At the r2SCAN+rVV10 level, sodium copper hafnium selenide (NaCuHfSe3) [Cmcm] shows a formation enthalpy of -1.21 eV atom⁻¹.

According to r²SCAN, Sc2BiAs [R-3m] has a V/N of 23.6 Å3/atom.

At the HSE level, Hg2Zn2(SO4)3 [C2/c] shows a theoretical minimum direct band gap of 4.23 eV.

According to r²SCAN, thulium uranium oxide (Tm6UO12) [R-3] (remark: 4f levels left out) has a theoretical bandgap of 2.13 eV.

According to LDA, Mg2SnGeP4 [I-4] has a total magnetic moment per atom of 0.00 Bohr magnetons per atom.

At the r²SCAN level, KPt7(CN)15 [C2] shows a total magnetic moment per atom of 0.00 Bohr magnetons per atom.

At the r²SCAN level, Sn3O2F2 [P-421c] shows a theoretical bandgap of 3.12 eV.

At the GGA-PBEsol level, VSiAs [P4/nmm] shows a resistivity anisotropy ρ_max/ρ_min of 1.13, an electron-phonon resistivity at room temperature along the direction of highest conductivity of 25.67 uOhm cm, an electrical resistivity of a square nanowire 8 nm wide at room temperature of 65.9 uOhm cm, a Drude transport lifetime τtr at room temperature of 44.2 fs, a plasma frequency (PBEsol) of 2.04 eV and a resistivity due to phonon scattering at 77 K, calculated with Ziman's formula of 2.76 uOhm cm.

At the r2SCAN+rVV10 level, cadmium niobium sulfide (Cd2NbS2) [R3m] shows a bandwidth of hyperbolic dispersion of 0.14 eV, a chroma of 3, a lightness in CIE L*a*b* colour space of 69, an a* value of -2, a b* value of 3 and a smallest eigenvalue of the plasma frequency tensor of 3.79 eV.

According to HSE, LiBe2GaS4 [I-42m] has a theoretical bandgap of 4.27 eV.

According to r2SCAN, for the best-conducting or the mean polarisation, Mg6PdCu2 [I4/mmm] has an energy of the lowest-lying plasmon mode for the most conducting or the mean polarization of 11.57 eV.

At the r2SCAN+rVV10 level, intermetallic TiRhGa [P63/mmc] shows a V/N of 14.4 Å3/atom.

At the r²SCAN level, L12 Mg3Sn shows a total magnetic moment per atom of 0.00 Bohr magnetons per atom.

According to r²SCAN, strontium mercury silicide (Sr5Hg2Si) [I4/mcm] has a formation enthalpy of -0.41 eV atom⁻¹.

At the r2SCAN+rVV10 level, CsHgI2Br [Pmm2] shows a formation enthalpy of -1.00 eV atom⁻¹.

At the r2SCAN+rVV10 level, Rb3BAs2 [C2/c] shows a formation enthalpy of -0.50 eV atom⁻¹.

According to r²SCAN, CsLiRe2O8 [P-3m1] has a theoretical minimum direct band gap of 4.73 eV.

According to r2SCAN+rVV10, beryllium aluminum fluoride (BeAlF5) [Cc] has a total magnetic moment per atom of 0.00 Bohr magnetons per atom.

At the GW (G0W0 from r2SCAN) level, β-GaO(OH) [Pmn21] shows a theoretical bandgap of 6.02 eV. As measured, GaO(OH) (α, Pnma) has an optical gap of 5.27 eV (direct allowed transition, sol-gel dip-coated film on quartz, UV-VIS absorption).

At the r²SCAN level, AcScO3 [Pnma] shows a total magnetic moment per atom of 0.00 Bohr magnetons per atom.

At the r²SCAN level, CsGaSiO4 [Pna21] shows a density of 4.15 g/cc, an energy relative to the most stable decomposition products of -31 meV atom⁻¹ and an E_coh of 5.36 eV atom⁻¹.

At the HSE level, BaTi(PO4)2 [C2/m] shows a theoretical bandgap of 4.51 eV. Measurements on BaTi(PO4)2 (phase not stated) find a band gap of 3.8 eV (298 K).

According to r2SCAN+D4, SbSeBr [Pnma] has a highest nuclear quadrupole resonance frequency of ¹²¹Sb of 81.1 MHz.

At the r2SCAN+rVV10 level, hafnium zinc arsenide (HfZnAs2) [P3m1] shows a density of 7.69 g/cc, an E_coh of 4.24 eV atom⁻¹ and a DOS at the Fermi level of 0.102 per eV per atom.

At the r²SCAN level, NaSr2SbO [Pmma] shows a total magnetic moment per atom of 0.00 Bohr magnetons per atom.

According to r²SCAN, GeSb2O6 [P312] has a V/N of 12.3 Å3/atom.

According to r²SCAN, BaSiTeO6 [P312] has a density of 5.14 g/cc, an energy relative to the most stable decomposition products of 18 meV atom⁻¹ and an E_coh of 5.18 eV atom⁻¹.

According to r2SCAN+rVV10, K2TiS3 [Cmcm] has a density of 2.37 g/cc, an energy relative to the most stable decomposition products of -36 meV atom⁻¹ and an E_coh of 4.27 eV atom⁻¹.

According to HSE, thallium mercury fluoride (Tl2HgF2) [I4/mmm] has a theoretical bandgap of 2.21 eV.

According to r²SCAN, LiCaTaS4 [Pnma] has a total magnetic moment per atom of 0.00 Bohr magnetons per atom.

At the r2SCAN+rVV10 level, Li4Br3Cl [Pm-3m] shows a density of 3.27 g/cc, an energy relative to the most stable decomposition products of 11 meV atom⁻¹ and an E_coh of 3.35 eV atom⁻¹.

At the r²SCAN level, HB4O5F3 [Pc] shows a V/N of 8.8 Å3/atom.